[PBEsol] LuWO4 (space group P2/c), at 15 GPa: calculated energy band gap = 0.00 eV
[vdW-DF3-opt2] rock-salt GaN (space group Fm-3m): calculated direct gap Eg,dir = 2.503 eV; vs measured: GaN (2H, P63mc): band gap 3.39 eV (300 K)
[HISS] orthorhombic RuPtO4 (space group Cmmm, orthorhombic) (remark: doubtful: the run may have ended in a false, metastable or unconverged electronic or spin state): frequency of the lowest Γ-point optical mode (negative values denote imaginary frequencies) = -886.7 cm-1
[HSE06] Ta2Nb5 (space group I4/mmm) (remark: without LO-TO splitting): highest optical phonon frequency at Γ = 217 cm-1
[PBEsol] tetragonal ZnCd3S4 (space group I-42m, tetragonal) (remark: without LO-TO splitting): highest optical phonon frequency at Γ = 302 cm-1
[PBEsol] rhombohedral PbSc2HfO6 (space group R3, rhombohedral): frequency of the lowest Γ-point optical mode (negative values denote imaginary frequencies) = 80.31 cm-1
[r2SCAN+D4] Rh2O3(II)-type indium sesquioxide, under uniaxial strain of -0.75% in the [010] direction: calculated energy band gap = 1.64 eV; vs measured: In2O3 (Ia-3): optical gap 3.75 eV (undoped)
[r2SCAN] half-Heusler niobium iron antimonide (remark: without LO-TO splitting): highest optical phonon frequency at Γ = 266 cm-1
[r2SCAN] tetragonal ZrNb2Mo3 (space group P4/mmm, tetragonal): room-temperature resistivity = 12.7 μΩ·cm
[PBEsol] orthorhombic HgZn3SeS3 (space group Pmm2, orthorhombic) (remark: doubtful): mean electronic dielectric constant ε∞ = 7.415, direction-averaged n(0) = 2.723
[PBEsol] trigonal AgSnGaF6 (space group P312, trigonal), -3% biaxial strain parallel to (11-20), zero out-of-plane strain (remark: without LO-TO splitting): highest optical phonon frequency at Γ = 513 cm-1
[r2SCAN] monoclinic La2Ag2O5 (space group C2/m, monoclinic), -4.5% biaxial strain parallel to (100): lattice parameter a = 13.34 angstrom, unit-cell parameter b = 4.060 angstrom, c-axis length = 4.994 angstrom, ρ_calc = 7.323 g/cm^3, mean NN distance = 2.141 angstrom, shortest La–neighbor distance in the first coordination shell = 2.381 angstrom
[SevenNet-0 (machine-learned potential)] tetragonal BaVNiP2 (space group I-4m2, tetragonal), +0.8% biaxial strain parallel to (110): volume per atom = 19.5 Å³ per atom
[HSE06] monoclinic Hg3SSe2 (space group Cc, monoclinic): volume per atom = 28.3 Å³ per atom
[PBEsol] rhombohedral Hf2Ta3Rh (space group R-3m, rhombohedral): volume per atom = 18.6 Å³ per atom
[PET-OMat-S (machine-learned potential)] Lu2O2Te (space group P-3m1), +1% biaxial strain in the (10-10) plane: frequency of the lowest Γ-point optical mode (negative values denote imaginary frequencies) = 93.99 cm-1
[PET-OMat-S (machine-learned potential)] hexagonal Zr3Ru2NiGa3 (space group P-62m, hexagonal): volume per atom = 16.7 Å³ per atom
[PBEsol] triclinic ZnIn2S2Se2 (space group P1, triclinic) (remark: without LO-TO splitting): highest optical phonon frequency at Γ = 308 cm-1
[r2SCAN] tetragonal Sr2TiRuO6 (space group I4/m, tetragonal), pressurized to 20 GPa: density of states N(E) averaged over approximately EF ± 0.2 eV = 0.192 states/eV per atom, near-EF spin polarization = -99.99 %, largest atomic spin magnetic moment = 1.206 Bohr magnetons
[MS0] AuSnBi (space group F-43m): enthalpy of formation = -0.13 eV atom⁻¹
[PBEsol] monoclinic Na2HOBr (space group P21/m, monoclinic): static dielectric constant ε0 = 7.4
[mBJ] orthorhombic germanium(IV) sulfide (GeS2) (space group Fdd2, orthorhombic), shear strain of +1.5% between the [001] and [010] directions: calculated energy band gap = 3.49 eV; vs measured: unstrained GeS2 (phase not stated): band gap 3.4 eV
[WC] D022 VNi3 (space group I4/mmm), +1.12% shear strain between [100] and [001]: density of states N(E) averaged over approximately EF ± 0.2 eV = 0.671 states/eV per atom, Fermi velocity averaged over the Fermi surface = 2.710 10⁵ m/s
[HSE06] tetragonal TbOs2Si2 (space group I4/mmm, tetragonal): density of states N(E) averaged over approximately EF ± 0.4 eV = 0.398 states/eV per atom, largest atomic spin magnetic moment = 6.058 Bohr magnetons; vs measured: ordered moment 8.85 μB (for Tb)
[r2SCAN-L] orthorhombic ZrFe3Co2 (space group Imm2, orthorhombic): volume per atom = 13.0 Å³ per atom
[r2SCAN] Sc2AsO2 (space group I4/mmm) (remark: without LO-TO splitting): highest optical phonon frequency at Γ = 636 cm-1
[HISS] triclinic In2SnTe5 (space group P1, triclinic): calculated energy band gap = 1.31 eV
[LDA] BaAg2Al (space group R-3m): volume per atom = 25.0 Å³ per atom
[OFR2] orthorhombic Mg2CdZnSe2S2 (space group Amm2, orthorhombic): volume per atom = 23.7 Å³ per atom
[LDA] trigonal VMo3Ga2C2 (space group P3m1, trigonal): density of states N(E) averaged over approximately EF ± 0.2 eV = 0.677 states/eV per atom
[PBEsol] trigonal MgTiCu2Ga2 (space group P-3m1, trigonal): C33 = 129.7 GPa, C44 = 40.48 GPa, unscreened plasma energy averaged over polarisation directions = 4.662 eV, ħω_p,ab = 4.551 eV, free-carrier plasma energy in the c direction = 4.877 eV, directionally averaged resistivity–mean free path product = 13.83 10⁻¹⁶ Ω m²
[r2SCAN+D3(BJ)] trigonal Pt3SSe2Te3 (space group P3m1, trigonal), under uniaxial strain of +1% in the [1-100] direction: average strain perpendicular to the loading direction = -0.633 %